Simulation summary

| compound | symmetry | case | functional | remark | result |
|---|---|---|---|---|---|
| free-standing (0001) film of 4 cation layers cut from layered hexagonal (P63/mmc) GaN | - | indices based on a 3.3 × 3.3 × 4.7 Å unit cell, bare surfaces | LDA on r²SCAN+rVV10 geometries | not checked against measurements | E_surf (mean of both faces) 0.53 J/m^2; energy referenced to the bulk hexagonal wurtzite (P63mc) crystal 643.4 meV per cation; energy of the crystal that it was cut from relative to the bulk wurtzite (P63mc) phase 486.9 meV per cation; magnitude of the vacuum-level step across the film 0.03 eV |
| single gas-phase pair of neutral P and Nb atoms | - | lowest-energy spin-unrestricted solution found | scalar-relativistic r²SCAN | - | spin-squared expectation value ⟨S²⟩ at 0.5 Å 0.00; spin-squared expectation value ⟨S²⟩ at 0.6 Å 0.00; spin-squared expectation value ⟨S²⟩ at 0.7 Å 0.00; spin-squared expectation value ⟨S²⟩ at 0.8 Å 0.00; spin-squared expectation value ⟨S²⟩ at 0.9 Å 0.00; spin-squared expectation value ⟨S²⟩ at 1 Å 2.01 |
| an O vacancy holding one H in amorphous In-Zn oxide (In:Zn = 2:1) | - | mean over sites | HISS | a learned potential made the glass; not checked against measurements; leaves out sites that trap nothing, so probably too deep for the whole film; some of its traps are shallow in r2SCAN, and may ionise in a larger cell | transition level ε(+1/−1) measured down from the CBM -0.82 eV; depth of the ε(+1/-1) transition level below the CBM, after any downhill hop at each charge -0.95 eV |
| unpassivated, adsorbate-free Si(001) surface, 2×1 | - | reaction BH3(g) → BH2* + H* (dissociative adsorption; BH2 goes to the Sb atom and H to the Si atom) at the two atoms of one dimer (bare Si and bare Sb), slab model with a 2.36 nm² lateral cell | r²SCAN+rVV10 | this method missed its lab check on barriers; a higher saddle may lie on the way; other bonds change too | reverse barrier 0.87 eV |
| Ce-doped monoclinic HfO2 (P21/c) with 6.25% of cation sites substituted | - | lattice-matched to the polar phase's (001) plane under -2% biaxial strain, own minimum-energy orientation, cation disorder from a single Hf30Ce2O64 SQS | r²SCAN+rVV10 | - | Z*(Ce), mean 5.51 e; Z*(Hf), mean 5.18 e; Z*(O), mean -2.60 e |
| surface reaction cyclo[CCCCHCHCH](a) → CCHCHCHCC(a) on the Ir(211) facet | - | - | harmonic transition-state theory on RPBE//rev-vdW-DF2 | - | log10 of the forward rate constant in s⁻¹ at 200 °C 0.9; log10 of the forward rate constant in s⁻¹ at 300 °C 3.0; log10 of the forward rate constant in s⁻¹ at 400 °C 4.5; log10 kr (s⁻¹) for the reverse reaction at 300 °C 3.6 |
| gaseous GaF2(CH3) | - | - | r²SCAN+rVV10 | - | E_dim per dimer (negative = bound) -1.89 eV |
| HfSi2 | Cmcm, #63 | glide by [100] on the (010) slip plane, interplanar spacing at the slip plane 1.55 Å, lattice parameters c < a < b | DFT (r2SCAN) | not checked against measurements | unstable stacking energy, atoms relaxed only perpendicular to the fault plane 1918 mJ/m²; position of the unstable stacking fault as a fraction of the slip vector (normal relaxation only) 0.5; ideal shear strength (atoms relaxed only normal to the slip plane) 21.52 GPa |
| reaction Ni(Me-amd)* → Ni* + Me-amd* on Al/Ni-terminated NiAl(110) precovered with 5.3 Al(CH3) per nm² | - | 0.94 nm² cell, Me-amd: N,N'-dimethylacetamidinate | rev-vdW-DF2 | this method missed its lab check on clean surfaces' barriers; the saddle has no imaginary mode on a rigid slab | ΔETS relative to the clean surface (gas-phase reference for both) 0.36 eV |
| amorphous InGaZnO4 of low density (5.24 g/cm³) | - | H atom (of a hydroxyl; nearest O at 0.969 and 2.28 Å; its O has In at 2.22 Å (which has 5 O), In at 2.25 Å (6 O), In at 2.30 Å (5 O)) at interstitial H (charge +1; as a hydroxyl; nearest metals In at 2.6 Å, In at 2.7 Å, In at 2.7 Å, Zn at 2.7 Å and Zn at 3.6 Å) | DFT (r2SCAN) | such values missed their lab check, which had only other elements; a learned potential made the glass | electric quadrupole coupling constant C_Q of the ²H nucleus 0.293 MHz; asymmetry parameter of the nuclear quadrupole interaction 0.04 |
| formation of SiCl3* and an adsorbed chlorine atom from SiCl4* on silicon-terminated C49-type TiSi2(021) (Miller indices for a < c < b) | - | - | harmonic transition-state theory on optB88-vdW//rev-vdW-DF2 | the same calculation in rev-vdW-DF2 missed its lab check on barriers; DFT didn't follow the whole path | log10 of the forward rate constant in s⁻¹ at 200 °C 6.4; log10 of the forward rate constant in s⁻¹ at 300 °C 7.5; log10 of the forward rate constant in s⁻¹ at 400 °C 8.2; common logarithm of the rate constant of the back reaction in s⁻¹ per site, at 300 °C and unit coverages -2.4; log10 of the reaction probability per incident gas molecule at 300 °C -4.6 |
| polar orthorhombic ZrO2 (space group 29) with cation-site Pb at 9.38% and compensating O vacancies on 4.69% of the O sublattice | - | all stresses relaxed to zero, one SQS model Zr29Pb3O61, homogeneous (not domain-wall) switching with polar and spacer layers swapped | DFT (r2SCAN) | the same calculation in r2SCAN+rVV10 missed its lab check; real films switch at far lower fields | Ec,int from the path's maximum slope, forward direction 5.3 MV/cm; backward intrinsic coercive field (maximum-slope estimate from the switching path) 0.8 MV/cm |
| reaction Mo((CH3)3CN)Cl* → MoCl* + (CH3)3CN* on Mo(110) | - | - | r²SCAN+rVV10//rev-vdW-DF2 | the same calculation in rev-vdW-DF2 missed its lab check; the saddle is mainly another motion than the bond's breaking | forward activation barrier from the adsorbed reactant 0.60 eV |
| (111)-oriented SrTiO3/BaTiO3 perovskite superlattice | - | space group R3m, 1 then 1 cation planes repeated, stress-free, pseudocubic axes c ≥ b ≥ a | DFT (LDA) | the same calculation in r2SCAN+rVV10 missed its lab check; the cell is polar, so this may be a frozen ferroelectric's response; omits the quantum motion that keeps real SrTiO3 non-polar | frequency of the a-polarised soft phonon 82 cm^-1; frequency of the b-polarised soft phonon 82 cm^-1; soft phonon frequency for polarization along c 82 cm^-1; fractional soft-mode contribution to ε_ion along a 0.63; soft-mode dielectric strength normalised to the sum over all polar phonons (E ∥ b) 0.63; soft-mode share of the c-axis lattice permittivity 0.63 |
| gaseous tetrakis(diethylamido)hafnium (Hf(NEt2)4) | - | C atom (bonded to 2 H, N and C; one of 8 alike), free molecule | r²SCAN ΔSCF on r²SCAN+rVV10 geometries | its lab check passed, but lacked some of these elements | C 1s XPS binding energy on the vacuum scale with single-line experimental calibration 290.60 eV; C 1s binding energy shift relative to C bonded to 4 H in gas-phase CH4 -0.24 eV; C 1s initial-state shift vs. C bound to 4 H in CH4(g) 1.03 eV; final-state term of ΔBE(C 1s) vs. gas-phase CH4 (reference C bonded to 4 H) -1.27 eV |
| the gas-phase reaction Hf(NMe2)3(OtBu) → Hf(NMe2)2(OtBu) + NMe2 | - | - | PBE0-D3(BJ) | not checked against measurements | bond-breaking enthalpy at 298 K 372.1 kJ/mol; ΔS_rxn at 298 K and 1 bar 193 J/(mol K) |